First-principles data

Ag4CuNiIn2 (No. 25) by WC (remark: doubtful: it includes the strain energy of another functional's geometry) → formation energy 0.02 eV per atom